First-principles data

rhombohedral BaTiO3 (R3m), V substituting for Ti, 1 in 7
functional: AM05
net spin magnetization integrated over the cell: 1 Bohr magnetons
largest local spin magnetic moment μ_spin: 0.645 Bohr magnetons

WZ AlAs, tin on the aluminum site (SnAl), site fraction 1/24
functional: LDA
remark: doubtful
net spin magnetization integrated over the cell: 0.000 Bohr magnetons
largest local spin magnetic moment μ_spin: 0.000 Bohr magnetons

Sn2ZnMgO6 (#146), bismuth on the tin site (BiSn) (site 2 of 2), site fraction 1/8
functional: PBE
net spin magnetization integrated over the cell: 0.926 Bohr magnetons
largest local spin magnetic moment μ_spin: 0.161 Bohr magnetons

TaNbP2 (Imm2), neutral P vacancy (next to 4 Nb and 2 Ta), 36-atom cell
functional: SCAN
remark: doubtful
net spin magnetization integrated over the cell: 0.384 Bohr magnetons
largest local spin magnetic moment μ_spin: 0.039 Bohr magnetons

Mg4SiGe (#166), neutral silicon vacancy defect (VSi), +1.6% equibiaxial strain in (0001) ∥ cubic {111}, supercell size: 24 atoms
functional: HSE06
remark: doubtful
net spin magnetization integrated over the cell: 0.250 Bohr magnetons
largest local spin magnetic moment μ_spin: 0.004 Bohr magnetons

Li2ZnCl4 (I41/amd), Te substituting for Cl, 1 in 16
functional: optB88-vdW
remark: doubtful
net spin magnetization integrated over the cell: 0.460 Bohr magnetons
largest local spin magnetic moment μ_spin: 0.336 Bohr magnetons

YScAlN3 (P3m1), neutral Al vacancy, 24-atom cell
functional: PBE
remark: doubtful: the moment doesn't fit the electron count, so bands are partly filled on this k-mesh
net spin magnetization integrated over the cell: 0.769 Bohr magnetons
largest local spin magnetic moment μ_spin: 0.117 Bohr magnetons

ScBi2FeO6 (R3), neutral Fe-on-Bi antisite (site 2 of 2), 30-atom cell
functional: PBE+U
remark: not the ground state
net spin magnetization integrated over the cell: 20 Bohr magnetons
largest local spin magnetic moment μ_spin: 4.268 Bohr magnetons

MgZn2O3 (Pmm2), neutral Zn vacancy (site 1 of 3), 24-atom cell
functional: LAK
net spin magnetization integrated over the cell: 2 Bohr magnetons
largest local spin magnetic moment μ_spin: 0.378 Bohr magnetons

Cd2SeSO8 (Pm), Ag substituting for Cd (site 2 of 2), 1 in 4
functional: PBEsol
remark: doubtful
net spin magnetization integrated over the cell: 0.333 Bohr magnetons
largest local spin magnetic moment μ_spin: 0.147 Bohr magnetons

WO3 (#123), neutral tungsten self-interstitial (W(i)), -1% biaxial strain in the (001) plane, 32-atom supercell
functional: PBEsol
remark: doubtful: the moment doesn't fit the electron count, so bands are partly filled on this k-mesh
net spin magnetization integrated over the cell: 2.897 Bohr magnetons
largest local spin magnetic moment μ_spin: 1.915 Bohr magnetons

SiO2 (Ima2), neutral Si vacancy, 36-atom cell
functional: PBEsol
net spin magnetization integrated over the cell: 4 Bohr magnetons
largest local spin magnetic moment μ_spin: 0.721 Bohr magnetons

InGa5As6 (Pm), Sn substituting for As (site 3 of 6), 8.33% Sn
functional: HSEsol
remark: doubtful
net spin magnetization integrated over the cell: 0.253 Bohr magnetons
largest local spin magnetic moment μ_spin: 0.030 Bohr magnetons

1:2 ordered perovskite Nb2MgBa3O9, titanium on the niobium site (TiNb), 25% Ti-doped
functional: vdW-DF-cx
remark: doubtful: the cells may be in different spin or electronic states, so their differences needn't come from the stated change
net spin magnetization integrated over the cell: 0.496 Bohr magnetons
largest local spin magnetic moment μ_spin: 0.087 Bohr magnetons

rutile TiO2 (P42/mnm), P substituting for O, 1 in 16
functional: PBEsol+U
net spin magnetization integrated over the cell: 0.998 Bohr magnetons
largest local spin magnetic moment μ_spin: 0.337 Bohr magnetons

PbPSe3 (#14), iodine on the selenium site (ISe) (site 1 of 3), site fraction 1/24
functional: WC
net spin magnetization integrated over the cell: 1 Bohr magnetons
largest local spin magnetic moment μ_spin: 0.281 Bohr magnetons

Be2KBO3F2 (#155), neutral fluorine vacancy defect (VF), 36-atom simulation cell
functional: PBEsol
net spin magnetization integrated over the cell: 1 Bohr magnetons
largest local spin magnetic moment μ_spin: 0.052 Bohr magnetons

Ca4Sb2Se (P-6m2), Sn substituting for Sb, 12.5% Sn
functional: PBEsol
net spin magnetization integrated over the cell: 0.999 Bohr magnetons
largest local spin magnetic moment μ_spin: 0.055 Bohr magnetons

YSeH (#187), zirconium on the yttrium site (ZrY), at a (0001) biaxial strain of +0.5% (ordered structure's axes), site fraction 1/8
functional: PBE
remark: doubtful
net spin magnetization integrated over the cell: 0.242 Bohr magnetons
largest local spin magnetic moment μ_spin: 0.077 Bohr magnetons

Li3NaH4 (#221), neutral lithium vacancy defect (VLi), 32-atom simulation cell
functional: r2SCAN+D3(BJ)
remark: doubtful: the moment doesn't fit the electron count, so bands are partly filled on this k-mesh
net spin magnetization integrated over the cell: 0.875 Bohr magnetons
largest local spin magnetic moment μ_spin: 0.065 Bohr magnetons

LiCl (R-3m), S substituting for Cl, under +1% of biaxial strain in the (111) plane, 6.25% S
functional: PBEsol
net spin magnetization integrated over the cell: 1 Bohr magnetons
largest local spin magnetic moment μ_spin: 0.534 Bohr magnetons

rutile ZnF2, neutral fluorine self-interstitial (F(i)), 24-atom simulation cell
functional: PBEsol
net spin magnetization integrated over the cell: 1 Bohr magnetons
largest local spin magnetic moment μ_spin: 0.432 Bohr magnetons

Mo2SSe3 (#156), neutral molybdenum vacancy defect (VMo) (next to 3 S and 3 Se), 24-atom simulation cell
functional: PBE+D3(BJ)
remark: doubtful
net spin magnetization integrated over the cell: 0.376 Bohr magnetons
largest local spin magnetic moment μ_spin: 0.081 Bohr magnetons

NaI (Fm-3m), Te substituting for I, 25% Te
functional: r²SCAN
net spin magnetization integrated over the cell: 1 Bohr magnetons
largest local spin magnetic moment μ_spin: 0.337 Bohr magnetons

HfGe5N8 (#82), neutral nitrogen vacancy defect (VN) (next to 2 Ge and 1 Hf), 28-atom simulation cell
functional: r²SCAN
net spin magnetization integrated over the cell: 1 Bohr magnetons
largest local spin magnetic moment μ_spin: 0.135 Bohr magnetons

double perovskite MoNiSr2O6 (#87), nitrogen on the oxygen site (NO) (4-fold site), 8.33% N-doped
functional: mBJ
net spin magnetization integrated over the cell: 3 Bohr magnetons
largest local spin magnetic moment μ_spin: 1.759 Bohr magnetons

Li2GeO3 (#36), fluorine on the oxygen site (FO) (4-fold site), site fraction 1/18
functional: PBE
net spin magnetization integrated over the cell: 1 Bohr magnetons
largest local spin magnetic moment μ_spin: 0.135 Bohr magnetons

Ge9Si (#8), neutral germanium vacancy defect (VGe) (site 5 of 9), 30-atom simulation cell
functional: optB88-vdW
remark: doubtful
net spin magnetization integrated over the cell: 0.219 Bohr magnetons
largest local spin magnetic moment μ_spin: 0.024 Bohr magnetons

MgHfRe2Fe2 (Pm), neutral Re vacancy (site 3 of 4), 36-atom cell
functional: PBEsol
remark: doubtful
net spin magnetization integrated over the cell: 10.12 Bohr magnetons

β-Ge3N4 (P63/m), neutral N vacancy (site 2 of 2), 28-atom cell
functional: PBEsol
remark: doubtful
net spin magnetization integrated over the cell: 0.485 Bohr magnetons
largest local spin magnetic moment μ_spin: 0.039 Bohr magnetons

Ge2Si3C5 (#160), neutral silicon vacancy defect (VSi) (site 1 of 3), 40-atom simulation cell
functional: LDA
remark: doubtful
net spin magnetization integrated over the cell: 0.251 Bohr magnetons
largest local spin magnetic moment μ_spin: 0.055 Bohr magnetons

Lu2TaNbO8 (P2), neutral Ta-on-Lu antisite (site 1 of 2), 24-atom cell
functional: PBE
net spin magnetization integrated over the cell: 1.999 Bohr magnetons
largest local spin magnetic moment μ_spin: 0.520 Bohr magnetons